Simulation summary

FrBe2BO3F2 [R32] was studied in mBEEF, where its volume per atom equals 14.3 Å^3/atom.
Sr2LaRuO6 [P-1] was studied in WC (remark: not the ground state), where its net magnetization equals 0.30 Bohr magnetons per atom.
Within rev-vdW-DF2, hexagonal boron nitride (P = 2 GPa) (remark: doubtful) is found to have a c-axis lattice thermal conductivity at 300 K of 11.42 W/m-K. Measurements on BN (hexagonal, P63/mmc) at ambient pressure find a thermal conductivity of 1.7 W/(m K) (polycrystal, along c, 298 K, pyrolytic BN, textured).
Ta$_{5}$Ni [C2/m] was studied in r2SCAN, where its volumetric mass density equals 15.82 g cm⁻³, its average nearest-neighbor distance equals 2.761 Å, its lattice constant a equals 10.27 Å, its unit cell dimension b equals 3.312 Å, its lattice parameter c equals 6.263 Å and its angle between the a and c axes of the conventional cell equals 108.3 °.